First-principles data

compound	case	theory	remark	result
clean RuAl(110)	C atom (bonded to 2 H and 2 C; C-C 1.48 to 1.52 Å) of intact adsorbed Ru(EtCp)2, coverage 1.00 per nm²	r2SCAN ΔSCF on r2SCAN+rVV10 geometries	its lab check passed, but had no case like this; partly dissociated, with a bond stretched by over 18%; at best metastable, as a reacted form is lower	C 1s core-electron binding energy (CEBE) from E_F on a scale anchored to one measured line 285.15 eV
α-cristobalite SiO2(101) with 2.4 OSiMe3 and 2.4 OH per nm²	C atom (in C2H6N; bonded to 3 H and N; C-N 1.46 Å; one of 2 alike) of reacted Sn(NMe2)4 (split into C4H12N2Sn (with no bond to the surface), C2H6N (on Si) and C3H9N (with CH3 from the slab, with no bond to the surface)), coverage 0.61 per nm²	PBEsol ΔSCF on r2SCAN+rVV10 geometries	its lab check passed, but had no case like this; one of several forms of this termination; other products may be lower	C 1s XPS binding energy referred to the vacuum level of the surface before adsorption and calibrated to a single measured peak 290.65 eV